DFT results

HSE06-D3(BJ)//r²SCAN+rVV10 run on a-SiO₂ (4.1 OH/nm²), reaction O-H* + Si(OH)(OtBu)3 → O-Si(OH)(OtBu)2* + tBuOH (Si(OH)(OtBu)3 = tris(tert-butoxy)(hydroxy)silane), 1.45 nm² supercell (remark: r2SCAN+rVV10 missed its lab check on barriers; one patch of a glass that a learned potential made; the slab has a lower form) finished: activation barrier (from the adsorbed state) = 1.48 eV, transition-state energy (relative to the separated reactants) = -0.15 eV
r²SCAN+rVV10 + transition-state theory with a kT/h prefactor run on regular In-O bond near the a-Al₂O₃/a-InGaZn₄O₇ interface, 2.0 Å into the amorphous InGaZn4O7 from interface 2, total charge 0, reaction: among the atoms of In-O + HF, a step that breaks In-O, Zn-F, Zn-O, Zn-O, O-H and Al-O and forms In-F, Zn-O, Zn-O, Zn-F, O-Al, Al-O and O-H (remark: one path at one site in one model; a more direct path may be much lower; not checked against measurements) finished: log10 of the zero-point-corrected forward rate per second (at 125 °C) = 8.3, log10 of the zero-point-corrected forward rate per second (at 400 °C) = 10.4, log10 of the zero-point-corrected reverse rate per second (at 125 °C) = 2.0, log10 of the zero-point-corrected reverse rate per second (at 400 °C) = 6.7
RPBE ΔSCF on r²SCAN+rVV10 geometries run on clean NiSi(010) (Pnma setting, b the shortest axis), S atom (in OS; bonded to O, and to Si and Ni of the surface) of reacted SOCl2 (split into OS (on Ni and Si) and 2 × Cl (on Si)), at a coverage of 0.89/nm² (remark: its lab check passed, but had no case like this; the thin slab distorts; the surface is metastable, as it has a lower form; other products may be lower) finished: core-level S 2p3/2 binding energy (from the Fermi level, calibrated to one measured line) = 162.78 eV
PBEsol + Landauer transport run on Ru-site Sn in the Σ5 (310)/[001] symmetric tilt GB of RuAl with the CsCl structure, solute concentration per unit boundary area: 1.18 nm⁻² (remark: the same calculation in r2SCAN missed its lab check on pure metals' clean boundaries; may not be converged) finished: specific resistance added to the clean boundary's = -0.020 fΩ m², specific resistance = 2.23 fΩ m², mean electron reflection probability = 74.5 %, Landauer conductance per area = 0.3345 ×10¹⁵ S/m²
PBEsol (partly with r²SCAN force constants) + T-matrix and Boltzmann transport run on rutile germanium dioxide, As_Ge center, charge state +1, free-carrier scattering neglected, defect concentration 1 × 10²⁰ cm⁻³, directionally averaged (remark: the same calculation in r2SCAN missed its lab check on dopants that give free carriers; the defect's scattering is probably a little low; the change in the bonds probably reaches beyond the atoms calculated) finished: lattice thermal conductivity at 300 K (free paths limited by boundaries to 20 nm) = 13.5 W/(m K), lattice thermal conductivity at 300 K (free paths limited by boundaries to 100 nm) = 24.2 W/(m K), lattice thermal conductivity at 300 K (free paths limited by boundaries to 1000 nm) = 36.2 W/(m K)
ωB97M-V/SMD//B3LYP-D4 run on first intermediate in the aqueous cleavage of the Si-N bond of SiH(NH2)2-NHSiH3 (a cluster model of hydrogen-rich nitride or polysilazane) by HF with H3O⁺, 3 further explicit waters, etchant at 1 mol/L, its parts already together, associative path; at this point: adduct finished: Si-N Wiberg bond order (bond to the leaving group) = 0.83, intrinsic atomic orbital charge on the central Si = 1.57 e, intrinsic atomic orbital charge on the leaving N = -1.17 e, Si-F Wiberg bond order (new bond) = 0.48
r²SCAN+rVV10//rev-vdW-DF2 run on CH₂C* → CHC* + H* on Co(0001) (remark: not checked against measurements) finished: reaction energy (each species adsorbed separately) = -0.42 eV
PBE0-D3(BJ) run on the gas-phase reaction YCp2Me → YCp2 + Me finished: Y-C distance to the leaving ligand in the reactant = 2.376 Å, total Wiberg-Mayer bond order to the leaving ligand = 0.74, relaxed force constant of the bond that breaks = 134 N/m, Bader charge on the leaving ligand in the reactant = -0.69 e, electronic dissociation energy to unrelaxed fragments = 331 kJ/mol
RPBE//r²SCAN+rVV10 run on H adsorbed on clean InP(110), coverage 16.3 nm⁻², reaction H(g) → H(surface), 1.47 nm² surface cell (remark: r2SCAN+rVV10 missed its lab check on metals; a rebuilt layer, which a real surface needn't reach) finished: mean reaction energy (from zero up to this coverage) = -2.21 eV
PBE0-D3(BJ)//ωB97X-D3(BJ) run on gas-phase dissociative ionization e⁻ + c-C4F7 → c-C4F6 + F⁺ + 2 e⁻, parent molecule: heptafluorocyclobutyl radical (remark: not checked against measurements) finished: thermochemical threshold energy at 0 K = 19.76 eV
r2SCAN run on an extra O atom in amorphous Ta50Si20N30, in one cell, at the most stable site, with nearby atoms Ta 2.04, Ta 2.12, Ta 2.13, Ta 2.16 Å away (remark: a learned potential made the glass) finished: vibrational frequency of O in the fixed host (lowest of three modes) = 411 cm⁻¹, vibrational frequency of O in the fixed host (middle of three modes) = 511 cm⁻¹, vibrational frequency of O in the fixed host (highest of three modes) = 566 cm⁻¹
scalar-relativistic LDA run on isolated system of one neutral fluorine atom and one neutral selenium atom, lowest electronic state found, head-on collision, vs. center-of-mass energy (remark: not checked against measurements) finished: distance of closest approach (at 1 eV) = 1.315 Å, distance of closest approach (at 3 eV) = 1.272 Å, distance of closest approach (at 10 eV) = 1.174 Å, distance of closest approach (at 30 eV) = 1.031 Å, distance of closest approach (at 100 eV) = 0.836 Å, distance of closest approach (at 300 eV) = 0.633 Å
RPBE ΔSCF on r²SCAN+rVV10 geometries run on pristine ruthenium (0001) substrate, Cl atom (bonded to Si, and to Ru of the surface; one of 2 alike) of intact adsorbed Si2Cl6, at a coverage of 0.99/nm² (remark: not checked against measurements; at best metastable, as a reacted form is lower) finished: core-level Cl 2p3/2 binding-energy shift (relative to Cl bonded to Si in gaseous Si2Cl6, after adding the adsorbate-free surface's work function) = -1.21 eV
B3LYP-D4/C-PCM with no outer waters run on [Ru(NH₃)(OH)₄(H₂O)]⁰(aq), octahedral coordination, spin triplet finished: O-H bond length of the most positive H = 0.973 Å, zero-point energy = 309.1 kJ/mol, coordination number of Ru = 6
r2SCAN run on Ir vacancy on the Ir/Si-terminated (010) surface of MnP-type IrSi, surface reconstruction not considered (remark: not checked against measurements; the perfect crystal would probably distort at 0 K; a lower path may exist; this ideal face wouldn't be stable in equilibrium; the crystal distorts easily, so it may depend on the cell) finished: Vineyard attempt frequency (along [100]) = 5.1 THz, magnitude of the saddle's imaginary frequency (along [100]) = 1.9 THz
CCSD(T)//ωB97X-D3(BJ) run on gaseous InCl3(PH3), name: trichloro(phosphine)indium (remark: not checked against measurements) finished: vertical ionization energy = 11.08 eV, vertical electron affinity = 0.42 eV, adiabatic electron affinity (the anion is in loosely held pieces) = 1.85 eV, anion vertical detachment energy (the anion is in loosely held pieces) = 3.58 eV